Crystal; Space group; Case; Method; Remark; Result
GeO6SnTi; P312, No. 149; in the SnGeSiO6 lattice; SOGGA11; without LO-TO splitting; highest zone-center phonon 798 cm⁻¹
lanthanum nickel borocarbide; I4/mmm, No. 139; -; DFT-r2SCAN; -; density of states within about 0.2 eV of the Fermi level 0.361 states/eV per atom
Zn2ZrO4; Imma; -; DFT-HSE06; -; computed smallest direct gap 4.351 eV
Ga2PtRhTi2; P-6m2, No. 187; +2.4% equibiaxial strain in (0001); DFT-r2SCAN; doubtful; lowest optical phonon at the zone centre (negative if imaginary) 55.76 cm⁻¹